Calculated properties

DFT-HSE06 run on single W-for-Mo substitution in a freestanding 2H-MoS2 monolayer strained in plane to εxx = εyy = +4% finished: equilibrium charge state at midgap = 0.00 e, sole stable charge state = 0.00 e
ωB97M-V/C-PCM//B3LYP-D4 run on oxidation of Si(OH)3–Ge(SiH3)3 (SiGe model cluster) at the Si–Ge bond by CH3COOOH(aq), 3 more waters included explicitly, 1 mol dm⁻³ etchant, oxidation proceeds stepwise (remark: this method missed its lab check; the change with temperature is unreliable; ωB97M-V's barriers for Ge and SiGe are far above those from measured etch rates) finished: log10 of the per-bond transition state theory rate in s⁻¹ at 80 °C in 1 M etchant = -0.8
PBEsol (partly with r²SCAN force constants) + T-matrix and Boltzmann transport run on corundum-type Ga2O3, B-for-Ga substitution, charge state +4, off-center B, phonon-carrier scattering neglected, directionally averaged (remark: the same calculation in r2SCAN missed its lab check on dopants that give free carriers; the defect's scattering is probably a little low; rough, as an atom is too loosely held to be harmonic) finished: defect concentration giving ΔκL/κL,0 = −10% at 300 K = 1e+19 cm⁻³, defect concentration giving ΔκL/κL,0 = −50% at 300 K = 1.7e+20 cm⁻³
DFT-HSE06 run on Ti replacing Si near the interface of Si4O5N2 on Si(001), 1.5 Å into the amorphous Si4O5N2 from interface 2, at a site bonded to 1 N + 3 O, Fermi level at the VBM of Si, against hcp Ti and Si (remark: one site in one model; a hybrid's energy for a metal is a doubtful reference; not checked against measurements) finished: E_f (q = 0) = -0.17 eV, E_f (q = -1) = 1.75 eV
r²SCAN+rVV10 run on OH/H-terminated AlN(10-10) (one OH on each surface Al, one H on each surface N), band of the bend of NH bonded to three Al (the lower in wavenumber of 2 such; 3 modes per cell) at the reacting site before the step O-H* + MoO2Cl2 → O-MoO2Cl* + HCl, slab model with a cell area of 0.9 nm² finished: intensity-weighted mean harmonic frequency = 953 1/cm
r²SCAN ΔSCF on r²SCAN+rVV10 geometries run on clean TiN(100) slab, surface Ti atom (bonded to 5 N, and to Al of the adsorbate; 0.1 Å below the adsorbate-free surface's top heavy atom) beside the adsorbed product of the step AlEt3 → AlEt2* + Et*, at a coverage of 0.86/nm² (remark: its lab check passed, but had no case like this; its calibration, in a metal, may not carry over; the product may have lower forms) finished: Ti 2p3/2 binding energy (referenced to the Fermi level, calibrated to one measured line) = 454.63 eV
DFT-HSE06 run on W on Ga's site near the interface of amorphous SiO2 on amorphous InGaZnO4 (model 2), 1.8 Å into the amorphous InGaZnO4 from interface 1 (remark: one site in one model; shallow levels aren't counted; includes a wider rearrangement of the stack) finished: stable defect charge from VBM to CBM of amorphous InGaZnO4 = 3 e
DFT-HSE06 run on α-Al2O3 (R-3c), complex of a Hf-for-Al substitution and an Al vacancy defect, charge +2, spin 2, about C1 symmetry, nucleus: O with 3 Al at 1.89 to 1.96 Å, 3.22 Å from the atom with the most spin (remark: the ground state is unsure) finished: ¹⁷O A_iso = -12.8 MHz, electron–nuclear dipolar coupling constant T for ¹⁷O (A∥ = A_iso + 2T) = -30.8 MHz, ¹⁷O quadrupole coupling constant = -13.3 MHz, EFG asymmetry (Vxx − Vyy)/Vzz = 0.24, site spin magnetisation (Voronoi-cell integration) = 0.804 electrons, local s-channel spin population (PAW-sphere projection) = 0.012 electrons
rev-vdW-DF2 run on the reaction Mo(NH)(PF3)* → MoN(PF3)* + H* on Mo/N-terminated β-Mo2N(001) finished: transition-state net Bader charge of the adsorbate = -1.24 e, E_ZPE(TS) − E_ZPE(IS) = -0.19 eV
DFT-r2SCAN run on an O vacancy with 2 N in place of 2 O beside it near the interface of monoclinic HfO2(001) on amorphous SiO2, 0.7 Å into the monoclinic HfO2 from interface 1 (remark: one site in one model; a metastable level in HSE06; the same calculation in HSE06 missed its lab check) finished: ε(+1/0) − E_VBM (monoclinic HfO2) = 1.39 eV
DFT-r2SCAN run on amorphous In-Ga-Zn oxide (In:Ga:Zn = 3:2:1), Zn atom (bonded to 5 O; 2.90 Å from the defect) at an O vacancy holding one H (charge -1; as H on metal; the missing O was bonded to 2 In, 1 Ga and 1 Zn; nearest metals Ga at 1.6 Å, In at 2.1 Å, In at 2.2 Å, Zn at 2.9 Å and Zn at 3.0 Å) (remark: such values missed their lab check; a learned potential made the glass; it may ionize in a larger cell; metals trap two of the electrons, and in HSE06 such forms are almost never as stable as charge +1) finished: QCC C_Q for Zn-67 = 30.3 MHz, electric-field-gradient (EFG) asymmetry η = 0.50
r²SCAN+rVV10//rev-vdW-DF2 run on reaction Ti(N(CH3)2)2Cl2* + Si* → Ti(N(CH3)2)2Cl* + SiCl* on Si/Ti-terminated Ti5Si3(0001) (remark: this method puts whole depositions too far uphill; run without spin, with rev-vdW-DF2's change with spin added; the program warned about an electronic state) finished: energy change of the surface reaction, each species adsorbed on its own = 0.24 eV
r²SCAN with semicore states run on amorphous oxide of Ga and Zn in the atomic ratio 2:1, O atom (bonded to 3 Ga at 1.88 to 1.94 Å), sample 6, generated by quenching, no defect introduced (remark: such values missed their lab check; a learned potential made the glass) finished: ¹⁷O C_Q = 6.00 MHz
DFT-PBEsol run on Nb at the coincidence interface of Ru(0001) with bcc Ta(110), interfacial solute density of one atom per 0.76 nm², 6:5 surface cells in coincidence at 19.5°, tantalum layer strained by 0.2% and -1.8% (remark: the same calculation in r2SCAN missed its lab check; an idealized interface, with no sites tried inside the Ta; the conductor would break within itself first) finished: Rice-Wang change in work of separation per solute atom, solute on the Ta fracture surface (negative if embrittling) = 1.99 eV
rev-vdW-DF2 run on OH-terminated α-cristobalite SiO2(101) with 4.9 single Si-OH groups per nm², band of the rock of CH3 bonded to Hf (mixed with the motion of the slab's own bonds; 3 modes per cell) at the reacting site after the step O-H* + Hf(MeCp)2Me(OMe) → O-Hf(MeCp)Me(OMe)* + MeCpH, slab model with a cell area of 1.6 nm² (remark: not checked against measurements; the product may have lower forms; less sure, as it couples to atoms that were held) finished: out-of-plane IR intensity per cell = 7.3 km/mol
DFT-HSE06 run on Cd on B's site beside a vacancy of N in free-standing monolayer h-BN (remark: the conduction band edge is a weakly bound state; such values missed their lab check) finished: donor level (+/0) below Ec = 5.98 eV, acceptor level (0/-) below Ec = 0.95 eV
HSE06 on r²SCAN geometries run on fluorinated wurtzite ZnO(0001), with 5.6 bridging F per nm², recoil ejection of F from the surface, fluorine at a depth of 0.01 Å from the slab's highest atom, attached through 3 F–Zn bonds, recoiling perpendicularly outward, 0 K, 1.08 nm² cell (remark: not checked against measurements; not converged with the k-mesh) finished: single-point removal energy of neutral F with no geometry optimization = 5.34 eV
PBE0-D3(BJ)/SMD//B3LYP-D4 run on H2SO4-induced rupture of the Zn–O bond of Zn(OH)(H2O)2–OZn(OH)(H2O)2 in aqueous medium (cluster representing an oxide of In, Ga, Zn or Sn, like IGZO or ITO), explicit solvation by 3 extra waters, 1 molar etchant in preassociated form, bond from metal to entering group formed first (remark: this method missed its lab check; includes the metal's uptake of water; the metal may hold too few waters; forms with a further bridge, which can be much lower, were left out) finished: activation free energy from the separated reactants to the first transition state (Zn–O bond formation) at 25 °C = -95.0 kJ/mol, ΔG of TS2 vs. separated reactants (Zn–O cleavage, 25 °C) = -89.4 kJ/mol
r²SCAN+rVV10 run on bare monoclinic HfO2(001), etch step SF4(g) → F (on 1 Hf) + F (on 2 Hf) + SF2 (on 1 O), with the surface's Hf-O parted (SF4 breaking its S-F bond), 1.06 nm² cell (remark: not checked against measurements; no saddle was found; the surface is metastable, as it has a lower form) finished: Ea from the initial state of the path = 0.00 eV
G0W0@ωB97X-D3(BJ)//ωB97X-D3(BJ) run on gaseous GaBr3(NHMe2), name: tribromo(dimethylamine)gallium (remark: not checked against measurements) finished: ionisation energy of occupied level 2, counted from the highest, degenerate levels grouped = 10.3 eV, ionisation energy of occupied level 3, counted from the highest, degenerate levels grouped = 10.6 eV, ionisation energy of occupied level 4, counted from the highest, degenerate levels grouped = 10.7 eV, ionisation energy of occupied level 5, counted from the highest, degenerate levels grouped = 11.9 eV, ionisation energy of occupied level 6, counted from the highest, degenerate levels grouped = 12.3 eV, ionisation energy of occupied level 7, counted from the highest, degenerate levels grouped = 14.7 eV
RPBE-D3//r²SCAN+rVV10 run on EtSH adsorbed on amorphous Ta2O5 with 4.7 OH per nm², non-dissociative adsorption, θ = 0.79 nm⁻² (remark: not checked against measurements; one small patch, and a learned potential made the glass; the surface is metastable, as it has a lower form) finished: adsorption energy (negative if bound) = -0.82 eV
r²SCAN with half a core hole run on amorphous oxide of Ga and Zn in the atomic ratio 5:1, O atom (neighbours Ga at 1.85 Å (which has 4 O), Ga at 2.02 Å (4 O), Ga at 2.06 Å (5 O), Ga at 2.13 Å (6 O)), non-defective cell, melt-quench realization 8, spectrum broadened by 1 eV, photon energies calibrated using the experimental ZnO peak (remark: not checked against measurements; a learned potential made the glass) finished: oxygen K-edge photoabsorption cross section at peak 1 of 3 = 1.20 Mb, oxygen K-edge photoabsorption cross section at peak 2 of 3 = 1.37 Mb, O K-edge NEXAFS cross section at the 3rd of 3 maxima = 0.80 Mb
LAK on r²SCAN geometries run on amorphous oxide of In and Zn in the atomic ratio 1:2, O atom (bonded to 3 Zn at 1.91 to 2.00 Å), sample 4, generated by quenching, no defect introduced (remark: such values missed their lab check; a learned potential made the glass) finished: ¹⁷O C_Q = 1.88 MHz
rev-vdW-DF2 run on Si2H6* + F* → SiH3SiH2* + HF* step on Si-terminated Mo3Si(110) bearing a F precoverage of 14.8 atoms per nm², periodic surface cell of 1.35 square nanometres (remark: the layer has a lower arrangement that the search missed; the barrier may be too high, as the path starts above the reactants' lowest state; the surface itself rearranges; the layer rearranges into a higher form than its reference, and a lower one may exist; may include a further rebuilding of the surface) finished: length of the breaking Si-H bond in the transition state = 2.22 angstrom, transition-state H–F distance for the bond being formed = 1.11 angstrom, rigid-slab imaginary frequency at the first-order saddle point, given as a positive number = 622 1/cm, transition-state net Bader charge of the adsorbate = -0.28 e, E_ZPE(TS) − E_ZPE(IS) = -0.06 eV